benzotriazole adsorbed on Ir(111), with a quarter layer of O in fcc hollows (2×2), molecularly adsorbed at 0.98 per nm² by rev-vdW-DF2 → minimum N-Ir distance between adsorbate N and surface Ir 2.06 Å